Q: What does r²SCAN+rVV10 give for NH3 adsorbed on OH-terminated 4H-SiC(0001), with one OH on each top Si atom (coverage 1.02 per nm², intact) (remark: an idealized termination)?
A: The shortest hydrogen bond (O-H···N, from the surface's H to the acceptor) is 1.62 Å and the largest change in N-H bond length on adsorption is -0.002 Å.

Q: What does r²SCAN+rVV10 give for NMe3 adsorbed on β-Si3N4(0001) with 6.0 NH2 and 6.0 NH per nm² (coverage 0.67 per nm², intact)?
A: The shortest hydrogen bond (N-H···N, from the surface's H to the acceptor) is 2.23 Å.

Q: What does r²SCAN+rVV10 give for acetylacetone (enol) adsorbed on Ge(100)-(2×1), with one OH and one H on each dimer, and every OH on the same side of the row (coverage 0.78 per nm², intact)?
A: The shortest hydrogen bond (O-H···O, from the surface's H to the acceptor) is 1.82 Å, the largest change in O-H bond length on adsorption is -0.020 Å and the largest change in C-O bond length on adsorption is 0.010 Å.

Q: What does r²SCAN+rVV10 give for SiH2(NMe2)2 adsorbed on amorphous SiO2 with 4.1 OH per nm² (coverage 0.69 per nm², intact) (remark: one small patch, and a learned potential made the glass; the surface is metastable, as it has a lower form)?
A: The shortest hydrogen bond (O-H···N, from the surface's H to the acceptor) is 1.51 Å, the largest change in Si-N bond length on adsorption is 0.069 Å, the largest change in C-N bond length on adsorption is 0.028 Å and the largest change in Si-H bond length on adsorption is -0.011 Å.

Q: What does r²SCAN+rVV10 give for H2S adsorbed on amorphous InGaZnO4 with 6.9 OH per nm² (coverage 0.86 per nm², intact) (remark: one small patch, and a learned potential made the glass; the surface is metastable, as it has a lower form; at best metastable, as a reacted form is lower in r2SCAN+rVV10)?
A: The shortest hydrogen bond (S-H···O, from the adsorbate's H to the acceptor) is 1.73 Å and the largest change in S-H bond length on adsorption is 0.046 Å.

Task: estimate the r²SCAN+rVV10 result for BuOH adsorbed on bare α-MoO3(010) (coverage 0.77 per nm², intact).
Answer: shortest hydrogen bond (O-H···O, from the adsorbate's H to the acceptor) 2.10 Å and largest change in C-O bond length on adsorption 0.010 Å

Task: estimate the r²SCAN+rVV10 result for SiH3(NMe2) adsorbed on hydroxylated β-Ga2O3(010), with 5.8 terminal OH and 5.8 bridging OH per nm² (coverage 0.73 per nm², intact).
Answer: shortest hydrogen bond (O-H···N, from the surface's H to the acceptor) 1.89 Å, largest change in Si-H bond length on adsorption -0.017 Å, largest change in Si-N bond length on adsorption 0.014 Å and largest change in C-N bond length on adsorption 0.014 Å

Q: What does r²SCAN+rVV10 give for ZrCp(NMe2)3 adsorbed on Si(100)-(2×1), with one NH2 and one H on each dimer, and every NH2 on the same side of the row (coverage 0.85 per nm², intact)?
A: The shortest hydrogen bond (N-H···N, from the surface's H to the acceptor) is 2.23 Å, the largest change in Zr-C bond length on adsorption is -0.030 Å and the largest change in Zr-N bond length on adsorption is 0.022 Å.